Simulation summary

- CdCsAsO$_4$ (P2$_1$/m): r2SCAN meta-GGA average electron effective mass 0.43 m₀
- BeHgS$_2$ (P$\bar{4}$m2): r2SCAN meta-GGA average electron effective mass 0.21 m₀
- monoclinic Rb2MoO4 (C2/m): r2SCAN meta-GGA average electron effective mass 3.10 m₀
- SmNdRb$_2$S$_4$ (P2/m): r²SCAN+rVV10 average electron effective mass 0.57 m₀
- LiMoBr6 (C2/m): r²SCAN+U+rVV10 average electron effective mass 1.10 m₀
- VSnMnCl$_6$ (P$\bar{3}$1c): r²SCAN+U+rVV10 average electron effective mass 1.10 m₀
- ScTm$_2$Na$_3$Te$_6$ (C2/m): r²SCAN+rVV10 average electron effective mass 0.57 m₀
- LiNb(PO4)2 (C2/m): r2SCAN meta-GGA average electron effective mass 1.80 m₀
- Tl$_2$Mn(SO$_4$)$_2$·6H$_2$O (P2$_1$/c): r²SCAN+U+rVV10 average electron effective mass 0.95 m₀
- BaGeTeO$_6$ (P$\bar{6}$c2): r2SCAN meta-GGA average electron effective mass 0.52 m₀
- RaSb$_2$F$_{12}$ (C2): r²SCAN+rVV10 average electron effective mass 0.84 m₀
- Fe$_2$Sr$_3$O$_5$Br$_2$ (I4/mmm): r²SCAN+U+rVV10 average electron effective mass 30.00 m₀
- CuNa$_2$F$_4$ (P2$_1$/c): r2SCAN meta-GGA average electron effective mass 8.80 m₀
- CuLaOSe (P4/nmm): r2SCAN meta-GGA average electron effective mass 0.61 m₀
- C15H8N2OS (P21): r²SCAN+rVV10 average electron effective mass 10.00 m₀
- K$_2$RbAsO$_4$ (I$\bar{4}$2m): r2SCAN meta-GGA average electron effective mass 0.46 m₀
- EuCa$_2$SbBr$_3$ (P4/mmm): r²SCAN+rVV10 average electron effective mass 0.43 m₀
- FeBaO$_4$ (Pnma): r²SCAN+U average electron effective mass 6.40 m₀
- Cs$_6$OCl$_4$ (R$\bar{3}$c): r²SCAN+rVV10 average electron effective mass 0.44 m₀
- LiKSe (P4/nmm): r2SCAN meta-GGA average electron effective mass 0.31 m₀
- Ra$_3$SiO$_5$ (I4/mcm): r2SCAN meta-GGA average electron effective mass 0.32 m₀
- Li4CoGeO6 (C2): r²SCAN+U average electron effective mass 15.00 m₀
- ScLaRb$_2$S$_4$ (P2/m): r²SCAN+rVV10 average electron effective mass 0.77 m₀
- Ga$_2$Ca$_5$P$_6$ (Pbam): r2SCAN meta-GGA average electron effective mass 0.39 m₀